First-principles data

1. Ga8SSe5Te2 (space group P3m1), -1.5% uniaxial strain along [11-20], other dimensions held: PBE+D3(BJ) hole mass (harmonic mean over directions) 0.265 m_e, energy relative to the unstrained cell 1.811 meV/atom, uniaxial stress, positive in tension -1.388 GPa
2. Br3ClNa4 (space group Pm-3m): optB88-vdW hole mass (harmonic mean over directions) 1.066 m_e
3. V2Mo2O11 (space group R-3m), -0.5% uniaxial strain along [0001]: r2SCAN+D3(BJ)-ATM (remark: doubtful) hole mass (harmonic mean over directions) 2.076 m_e
4. YSc2Ga2N5 (space group Imm2), -0.8% uniaxial strain along [001]: LDA hole mass (harmonic mean over directions) 0.413 m_e, energy relative to the unstrained cell 0.738 meV/atom, uniaxial stress, positive in tension -2.736 GPa
5. KHF2 (potassium bifluoride) (space group I4/mcm): LDA (remark: doubtful) hole mass (harmonic mean over directions) 4.431 m_e
6. TiWO5 (space group Pmc21): WC (remark: doubtful) hole mass (harmonic mean over directions) 1.629 m_e
7. AsIn6P5 (space group C222): WC hole mass (harmonic mean over directions) 0.077 m_e
8. vacancy-ordered double perovskite cesium hexachlorostannate, +2.4% biaxial strain in the (001) plane: GLLB-SC (remark: doubtful) hole mass (harmonic mean over directions) 2.339 m_e
9. Ca3ZrHf2O9 (space group P4/mmm): r²SCAN (remark: doubtful) hole mass (harmonic mean over directions) 1.321 m_e
10. Bi4GeTe7 (space group P-3m1), +1% biaxial strain in the (0001) plane: vdW-DF-cx hole mass (harmonic mean over directions) 0.071 m_e, energy relative to the unstrained cell 1.573 meV/atom, mean in-plane stress, positive in tension 0.689 GPa
11. polar orthorhombic zirconia: r²SCAN hole mass (harmonic mean over directions) 1.933 m_e
12. MoSe4Te4W3 (space group Cm): LDA hole mass (harmonic mean over directions) 1.323 m_e